[DFT-r2SCAN] ThAu2In (Fm-3m), (110) surface, 12.5 Å film: density of states within about 0.2 eV of the Fermi level = 0.548 states/eV per atom
[DFT-HSE06] Pd4Si (P4/nbm): calculated band gap = 0.0 eV